First-principles data

surface reaction SiI3OC(CH3)(CHC(CH3)(O))(ads) → acac(ads) + SiI3(ads) on PtSi(011) with Si termination (lattice parameters b < a < c), acac: acetylacetonate
functional: harmonic transition-state theory on optB88-vdW//rev-vdW-DF2
remark: the same calculation in rev-vdW-DF2 missed its lab check on barriers; only an estimate, as no saddle converged
log10 of the reaction probability per collision from the gas (300 °C): 0.0

amorphous Al2O3 with 7.2 OH per nm², reaction O-H* + Mo(NtBu)2(NMe2)2 → O-Mo(NtBu)2(NMe2)* + HNMe2 (Mo(NtBu)2(NMe2)2 = bis(tert-butylimido)bis(dimethylamido)molybdenum) at a full inhibitor layer of ethanol (bound by EtOH + OH* → C2H5O* + H2O; 5.4 per nm²), 1.11 nm² cell
functional: HSE06-D3(BJ)//r2SCAN+rVV10
remark: not checked against measurements; a surface atom is drawn up, over an unknown barrier; an unconfirmed saddle; crowded by its periodic images; one patch of a glass that a learned potential made; the slab has a lower form
activation barrier (from the adsorbed state): 2.92 eV

rutile stannic oxide, substitutional nitrogen on the oxygen site complexed with substitutional antimony on the tin site, charge 0, atom: O with 1 Sb at 2.03 Å and 2 Sn at 2.10 to 2.11 Å, 2.0 Å from the defect
functional: r2SCAN ΔSCF
remark: such values missed their lab check
core-level O 1s binding-energy shift (relative to the perfect crystal): 0.31 eV
initial-state part of the O 1s shift (relative to the perfect crystal): 0.41 eV
final-state (screening) part of the O 1s shift (relative to the perfect crystal): -0.10 eV

amorphous In-Ga-Zn oxide (In:Ga:Zn = 2:1:2), O atom (bonded to 2 In and 1 Ga; 3.92 Å from the defect) at interstitial H (charge -1; as H on metal; nearest metals In at 1.8 Å, Zn at 1.8 Å, In at 3.0 Å, Zn at 3.1 Å and Zn at 3.2 Å)
functional: r2SCAN
remark: not checked against measurements; a learned potential made the glass; usually not the lowest form at this charge; without the cell's charged background, about 0.2 eV higher per unit of positive charge; with the core hole its sign may differ
initial-state O 1s binding-energy shift (relative to its element's mean in the defect-free film): 0.09 eV
initial-state O 1s binding-energy shift (relative to the same atom without the defect): 0.15 eV

gas-phase reaction TeH(tBu) → TeH2 + Me2C=CH2
functional: transition-state theory on ωB97M(2)//PBE0-D3(BJ)
remark: not checked against measurements
log10 of the high-pressure rate constant in s⁻¹ (200 °C): -9.7
log10 of the high-pressure rate constant in s⁻¹ (300 °C): -5.5
log10 of the high-pressure rate constant in s⁻¹ (400 °C): -2.6

titanium disilicide (Fddd, no. 70), antimony on the silicon sublattice at the (001) stacking fault, displacement vector 1/4[110], lattice parameters b < a < c
functional: PBEsol on r2SCAN geometries
remark: not checked against measurements
segregation energy (on the site nearest the fault plane, negative if bound): -0.142 eV

H-covered Si(001)-2×1, band of the Si-H stretch of SiH bonded to three Si (2 modes per cell) at the reacting site after the step H* + H* → H2(g) (with one atom from each of two neighbouring top atoms that aren't dimerised (SiH-H and SiH-H); each site atom also has an outer H), 2.4 nm² cell
functional: r2SCAN+rVV10
remark: the product may have lower forms
mean length of the stretching bonds: 1.493 Å
Cartesian force constant between the bond's two atoms (along the bond): 16.1 eV/Å²

amorphous HfO2 with 6.7 OH per 100 Å² of surface, reaction OH* + MeSH → SMe* + H2O (MeSH = methanethiol), 1.19 nm² supercell
functional: optB88-vdW//r2SCAN+rVV10
remark: not checked against measurements; one patch of a glass that a learned potential made; the product isn't quite the equation's
reaction energy (from the separated reactants to the adsorbed products): -0.40 eV
reaction energy (from the separated reactants to the separated products): 0.12 eV